{"formula": "trigonal RbCdInI6", "sg": "P312, trigonal", "xc": "r²SCAN", "lowest Γ-point phonon frequency excluding acoustic modes (imaginary reported as negative) [1/cm]": 29.49, "average high-frequency dielectric constant": 3.706, "n_avg (long-wavelength limit, mean over directions)": 1.925}
{"formula": "Ga4TeS3", "sg": "P3m1", "case": "-1.5% biaxial strain in the (0001) plane", "xc": "rVV10", "lowest Γ-point phonon frequency excluding acoustic modes (imaginary reported as negative) [1/cm]": 19.80}
{"formula": "rhombohedral La2AsTe", "sg": "R-3m, rhombohedral", "case": "(11-20) plane strained biaxially by -0.5%", "xc": "r²SCAN", "lowest Γ-point phonon frequency excluding acoustic modes (imaginary reported as negative) [1/cm]": 97.93}
{"formula": "monoclinic MgHfF6", "sg": "C2/m, monoclinic", "xc": "PBEsol", "lowest Γ-point phonon frequency excluding acoustic modes (imaginary reported as negative) [1/cm]": 23.56, "average high-frequency dielectric constant": 2.008, "n_avg (long-wavelength limit, mean over directions)": 1.417}
{"formula": "tetragonal ordered K0.5Li0.5GaS2", "sg": "I-4, tetragonal", "xc": "PET-OMAD-S (machine-learned potential)", "lowest Γ-point phonon frequency excluding acoustic modes (imaginary reported as negative) [1/cm]": 78.34}
{"formula": "rhombohedral PtCu3", "sg": "R-3m, rhombohedral", "xc": "EAM (force field)", "lowest Γ-point phonon frequency excluding acoustic modes (imaginary reported as negative) [1/cm]": 55.53}
{"formula": "monoclinic PtCl3I", "sg": "C2/m, monoclinic", "case": "(001) plane strained biaxially by -2.4%", "xc": "r2SCAN+D3(BJ)", "lowest Γ-point phonon frequency excluding acoustic modes (imaginary reported as negative) [1/cm]": 59.95}
{"formula": "cubic BaRaCaSO6", "sg": "F-43m, cubic", "xc": "PBEsol", "lowest Γ-point phonon frequency excluding acoustic modes (imaginary reported as negative) [1/cm]": 116.1, "average high-frequency dielectric constant": 4.246, "n_avg (long-wavelength limit, mean over directions)": 2.061, "refractive index difference ne − no": 0.000}
{"formula": "tetragonal Rh2ZnSi2", "sg": "P4/mbm, tetragonal", "xc": "PBEsol", "lowest Γ-point phonon frequency excluding acoustic modes (imaginary reported as negative) [1/cm]": -55.25}
{"formula": "tetragonal FeGa2Se4", "sg": "P-42m, tetragonal", "xc": "PBEsol", "remark": "not the ground state", "lowest Γ-point phonon frequency excluding acoustic modes (imaginary reported as negative) [1/cm]": 71.02}
{"formula": "PdSe2Br6", "sg": "P-1", "case": "at 2 GPa", "xc": "r2SCAN+D3(BJ)", "lowest Γ-point phonon frequency excluding acoustic modes (imaginary reported as negative) [1/cm]": 46.03}
{"formula": "hexagonal GeSb4Te7", "sg": "P-3m1", "xc": "LDA", "lowest Γ-point phonon frequency excluding acoustic modes (imaginary reported as negative) [1/cm]": 21.29}
{"formula": "KNaTl2I4", "sg": "P2/m", "case": "-3% uniaxial strain along [100]", "xc": "r²SCAN", "lowest Γ-point phonon frequency excluding acoustic modes (imaginary reported as negative) [1/cm]": 20.59, "average high-frequency dielectric constant": 3.892, "n_avg (long-wavelength limit, mean over directions)": 1.973}
{"formula": "orthorhombic InGa5NPAs4", "sg": "Pmm2, orthorhombic", "xc": "MACE-MPA-0 (machine-learned potential)", "lowest Γ-point phonon frequency excluding acoustic modes (imaginary reported as negative) [1/cm]": 51.65}
{"formula": "orthorhombic CuAl", "sg": "Pnma, orthorhombic", "case": "lattice fixed to that of AuAl", "xc": "r²SCAN", "lowest Γ-point phonon frequency excluding acoustic modes (imaginary reported as negative) [1/cm]": 49.65}
{"formula": "tetragonal HfSn2SiO8", "sg": "I-4m2, tetragonal", "xc": "r²SCAN", "lowest Γ-point phonon frequency excluding acoustic modes (imaginary reported as negative) [1/cm]": 89.24, "direction-averaged lattice contribution to the thermal conductivity at 300 K [W/mK]": 2.354, "κph(300 K) perpendicular to the c axis [W/mK]": 2.448, "c-axis lattice thermal conductivity at 300 K [W/mK]": 2.166, "average lattice thermal conductivity of the isotopically pure crystal at 300 K [W/mK]": 2.358}
{"formula": "tetragonal CuNi2Co3", "sg": "P4/mmm, tetragonal", "case": "lattice fixed to that of PtNi2Co3", "xc": "r²SCAN", "lowest Γ-point phonon frequency excluding acoustic modes (imaginary reported as negative) [1/cm]": 95.49}
{"formula": "tetragonal SrAg2GaSi", "sg": "I4mm, tetragonal", "xc": "PBEsol", "lowest Γ-point phonon frequency excluding acoustic modes (imaginary reported as negative) [1/cm]": 65.41, "phonon contribution to the basal-plane electrical resistivity at 300 K [micro-ohm cm]": 19.30, "phonon-limited resistivity along the c axis at 300 K [micro-ohm cm]": 9.557, "electron-phonon coupling parameter": 0.369, "electron mean free path at 300 K [nm]": 10.00}
{"formula": "rhombohedral ordered Ba0.5Sr0.5F", "sg": "R-3m, rhombohedral", "case": "(0001) plane strained biaxially by +3%", "xc": "PET-MAD-S 1.6 (machine-learned potential)", "lowest Γ-point phonon frequency excluding acoustic modes (imaginary reported as negative) [1/cm]": 76.43}
{"formula": "RbZnSb", "sg": "P63/mmc", "xc": "SevenNet-0+D3(BJ) (machine-learned potential)", "lowest Γ-point phonon frequency excluding acoustic modes (imaginary reported as negative) [1/cm]": 28.34}
{"formula": "orthorhombic CaLaRhNi", "sg": "Amm2, orthorhombic", "xc": "MACE-MPA-0 (machine-learned potential)", "lowest Γ-point phonon frequency excluding acoustic modes (imaginary reported as negative) [1/cm]": 59.31}
{"formula": "rhombohedral Zr2GaN", "sg": "R-3m, rhombohedral", "xc": "r²SCAN", "lowest Γ-point phonon frequency excluding acoustic modes (imaginary reported as negative) [1/cm]": 123.4}
{"formula": "orthorhombic ScZn2GaAl", "sg": "Imm2, orthorhombic", "case": "lattice fixed to that of LaZn2GaAl", "xc": "PET-OMat-S (machine-learned potential)", "lowest Γ-point phonon frequency excluding acoustic modes (imaginary reported as negative) [1/cm]": 34.70}
{"formula": "trigonal SrCa2Se3", "sg": "P-3m1, trigonal", "xc": "PBEsol", "lowest Γ-point phonon frequency excluding acoustic modes (imaginary reported as negative) [1/cm]": 86.47, "average high-frequency dielectric constant": 5.715, "n_avg (long-wavelength limit, mean over directions)": 2.390, "refractive index difference ne − no": 0.004}